{"formula": "Mn3MoRu2", "sg": "P4/mmm", "xc": "r2SCAN", "remark": "doubtful", "formation energy per atom [eV/atom]": 0.0}
{"formula": "Mg4NbS5", "sg": "I4/m", "xc": "r2SCAN", "formation energy per atom [eV/atom]": -1.4}
{"formula": "CaGeIn4S8", "sg": "R3m", "xc": "r2SCAN+D3(BJ)", "remark": "doubtful: it includes the strain energy of another functional's geometry", "formation energy per atom [eV/atom]": -0.9}
{"formula": "Al2BP2As", "sg": "I-4m2", "xc": "PET-OMat-S (machine-learned potential)", "formation energy per atom [eV/atom]": -0.3}